First-principles data

1. tetragonal ZrCo$_{4}$Ge$_{6}$ (space group I$\bar{4}$2m, tetragonal), (001) surface plane, 4.3 Å thin film: DFT (r2SCAN) surface energy per unit area 1.6 J/m²
2. cubic Ni$_{6}$In$_{2}$N (space group Fm$\bar{3}$m, cubic), (111) surface plane, 17.3 Å thin film: N12 (remark: doubtful: it includes the strain energy of another functional's geometry) surface energy per unit area 1.4 J/m²
3. tetragonal Zr$_{3}$Pd$_{2}$In (space group P4/mmm, tetragonal), (110) surface plane, 6.6 Å thin film: DFT (PBEsol) surface energy per unit area 1.5 J/m²
4. Ag8Cu (space group R-3), (0001) surface, 13.8 Å film: hybrid DFT (HSE06) (remark: doubtful: it includes the strain energy of another functional's geometry) surface energy per unit area 0.8 J/m²